With LDA on r²SCAN+rVV10 geometries, we obtain for a Pca2_1 ZrO2 (101) slab in vacuum (12 cation layers) (polar axis c, bare, faces named by its polarization as cut) (remark: not checked against measurements; the film left that phase as it relaxed, and what it became depends on the search) a surface excess energy per unit area relative to the parent crystal, averaged over both sides of 1.733 J/m², an E_rel (reference: bulk monoclinic P21/c) of 374.3 meV per cation and an E_vac(P+ face) − E_vac(P− face) of -0.01 eV. With r²SCAN on r²SCAN+rVV10 geometries, we obtain for intact adsorbed (3-aminopropyl)triethoxysilane on Ru(0001), with a full layer of H in fcc hollows (coverage 0.63 per nm²) (remark: at best metastable, as a reacted form is lower) a work function (WF) of the surface with the adsorbed species of 4.14 eV.